Calculated properties

reaction cyclo[C(CH3)(O)CHCHCHCH]* → (MeCp)* + O* on Ru(0001) by r²SCAN+rVV10//rev-vdW-DF2 (remark: the same calculation in rev-vdW-DF2 missed its lab check) => activation energy from the adsorbed reactant 0.16 eV
the reaction CHCO* → CHC* + O* on Mo(110) by rev-vdW-DF2 (remark: this method missed its lab check) => activation energy from the adsorbed reactant 0.73 eV
surface reaction RhCl(PF3)2_ads → Rh(PF3)2_ads + Cl_ads on Rh(111) with 5.7 × 10¹⁴ cm⁻² of preadsorbed NH, simulation cell of 1.57 nm² in the surface plane by rev-vdW-DF2 (remark: this method missed its lab check on clean surfaces' barriers) => activation energy from the adsorbed reactant 0.42 eV, E_TS − E(gas-phase reactant) -2.69 eV, transition-state energy relative to that on the clean surface, both referenced to the gas phase 0.56 eV